tetragonal NiCoSi2Ge2 in P4/mmm, 2/2 superlattice by PET-OMat-S (machine-learned potential) → bulk modulus 131 GPa